Simulation summary

Q: What does r²SCAN give for VNi9Al2 (P4/mmm)?
A: The magnetic moment per atom is 0.1 μB/atom.

Q: What does r²SCAN give for Mg2MnIn3S8 (C2/m)?
A: The magnetic moment per atom is 0.3 μB/atom.

Q: What does r²SCAN give for Al3Fe5B2 (P4/mbm)?
A: The magnetic moment per atom is 0.0 μB/atom.

Q: What does r2SCAN+U give for Cr3KO5 (C2/m)?
A: The magnetic moment per atom is 0.3 μB/atom.

Q: What does r2SCAN+U give for Ga2MnF6 (C2/c)?
A: The magnetic moment per atom is 0.0 μB/atom.

Q: What does r2SCAN+rVV10 give for K4La3NpTe8 (R-3m)?
A: The magnetic moment per atom is 0.2 μB/atom.

Q: What does r2SCAN+U give for Cd3CuRb4F12 (I4/mmm)?
A: The magnetic moment per atom is 0.1 μB/atom.

Task: estimate the r2SCAN+U result for MnCaO2Cl (C2/m).
Answer: magnetic moment per atom 0.0 μB/atom

Q: What does r²SCAN give for NiFe2Hf3 (P4/mmm)?
A: The magnetic moment per atom is 0.2 μB/atom.

Task: estimate the r²SCAN result for AgYLa4 (P4/mmm).
Answer: magnetic moment per atom 0.1 μB/atom

Q: What does r2SCAN+rVV10 give for NiC6N2H4Br2 (Pmc2_1)?
A: The magnetic moment per atom is 0.1 μB/atom.

Task: estimate the r²SCAN result for Pt2CoGe4 (C2/m).
Answer: magnetic moment per atom 0.0 μB/atom